Sr5Ga2Bi (I4/mcm) | PET-MAD-S 1.6 (machine-learned potential) | G$_{VRH}$ 16.26 GPa | Young's modulus (Voigt–Reuss–Hill average) 40.75 GPa | elastic stiffness c11 43.94 GPa | elastic stiffness c12 17.62 GPa | elastic stiffness c13 21.13 GPa | elastic stiffness c33 39.61 GPa
RhPt3Pd3 (R-3) | SevenNet-0 (machine-learned potential) | G$_{VRH}$ 55.18 GPa | Young's modulus (Voigt–Reuss–Hill average) 151.6 GPa | elastic stiffness c11 308.1 GPa | elastic stiffness c12 164.1 GPa | elastic stiffness c13 136.0 GPa | elastic stiffness c33 313.2 GPa
TiMo$_8$ (C2/m) | EAM (force field) | G$_{VRH}$ 113.5 GPa | Young's modulus (Voigt–Reuss–Hill average) 293.8 GPa | Poisson's ratio from the Hill-averaged bulk and shear moduli 0.294 | longitudinal sound velocity v$_l$ (polycrystalline) 6.392 km s⁻¹ | transverse acoustic velocity v$_T$ in polycrystalline form 3.453 km s⁻¹ | elastic-constant Debye temperature T$_D$ 457.3 K
TaW$_2$Mo (Imm2) | EAM (force field) | G$_{VRH}$ 121.5 GPa | Young's modulus (Voigt–Reuss–Hill average) 315.4 GPa | Poisson's ratio from the Hill-averaged bulk and shear moduli 0.298 | longitudinal sound velocity v$_l$ (polycrystalline) 5.069 km s⁻¹ | transverse acoustic velocity v$_T$ in polycrystalline form 2.721 km s⁻¹ | elastic-constant Debye temperature T$_D$ 356.8 K
In$_3$Ga$_4$PAs$_6$ (Cm) | GFN1-xTB (tight binding) | G$_{VRH}$ 24.52 GPa | Young's modulus (Voigt–Reuss–Hill average) 65.01 GPa | Poisson's ratio from the Hill-averaged bulk and shear moduli 0.326 | empirical-model Hv 3.703 GPa
Ca2MgTeS2 (Immm) | SevenNet-0 (machine-learned potential) | G$_{VRH}$ 20.96 GPa | Young's modulus (Voigt–Reuss–Hill average) 55.16 GPa | frequency of the highest optical mode at Γ in the computed cell 221.7 cm⁻¹ | Poisson's ratio from the Hill-averaged bulk and shear moduli 0.316 | longitudinal sound velocity v$_l$ (polycrystalline) 4.807 km s⁻¹ | transverse acoustic velocity v$_T$ in polycrystalline form 2.495 km s⁻¹
Ca$_4$CuNi (Pmn2$_1$) | PET-OMat-S (machine-learned potential) | G$_{VRH}$ 12.79 GPa | Young's modulus (Voigt–Reuss–Hill average) 32.81 GPa | frequency of the highest optical mode at Γ in the computed cell 193.6 cm⁻¹ | ΔE$_{mix}$ vs. Pnma Ca$_2$Ni and Pnma Ca$_2$Cu -1.304 meV/atom | Poisson's ratio from the Hill-averaged bulk and shear moduli 0.283 | longitudinal sound velocity v$_l$ (polycrystalline) 3.976 km s⁻¹
NbMoSi (P-62m) | PET-OMat-S (machine-learned potential) | G$_{VRH}$ 111.7 GPa | Young's modulus (Voigt–Reuss–Hill average) 284.2 GPa | elastic stiffness c11 361.1 GPa | elastic stiffness c12 137.5 GPa | elastic stiffness c13 146.7 GPa | elastic stiffness c33 299.2 GPa
PtPdAgGa (P4mm) | PET-OMAD-S (machine-learned potential) | G$_{VRH}$ 54.81 GPa | Young's modulus (Voigt–Reuss–Hill average) 147.7 GPa | elastic stiffness c11 242.6 GPa | elastic stiffness c12 108.4 GPa | elastic stiffness c13 136.4 GPa | elastic stiffness c33 204.2 GPa
Sc$_5$SbAs$_3$S (Imm2) | MACE-MPA-0 (machine-learned potential) | G$_{VRH}$ 52.54 GPa | Young's modulus (Voigt–Reuss–Hill average) 128.6 GPa | frequency of the highest optical mode at Γ in the computed cell 282.4 cm⁻¹ | ΔE$_{mix}$ vs. Immm Sc$_5$As$_4$S and Immm Sc$_5$Sb$_4$S 23.42 meV/atom | Poisson's ratio from the Hill-averaged bulk and shear moduli 0.224 | longitudinal sound velocity v$_l$ (polycrystalline) 5.580 km s⁻¹
TiSi$_3$C$_4$ (P3m1) | DFT (PBEsol) | G$_{VRH}$ 97.08 GPa | Young's modulus (Voigt–Reuss–Hill average) 251.8 GPa | elastic stiffness c11 416.6 GPa | elastic stiffness c12 110.4 GPa
InCuGa$_2$O$_4$ (P$\bar{6}$m2) | DFT (PBEsol) | G$_{VRH}$ 65.04 GPa | Young's modulus (Voigt–Reuss–Hill average) 170.6 GPa | elastic stiffness c11 242.3 GPa | elastic stiffness c12 92.44 GPa | elastic stiffness c13 73.76 GPa | elastic stiffness c33 420.8 GPa